* Ag2SiS3 in P21/c: DFT-r2SCAN Fröhlich-model mass m* of valence-band holes 1.9 mₑ, electron effective mass in the Fröhlich model 0.27 mₑ
* tetragonal CaLaMo2O8 in #82: r2SCAN+U (remark: without LO-TO splitting) maximum zone-center phonon frequency (no LO-TO splitting) 888 1/cm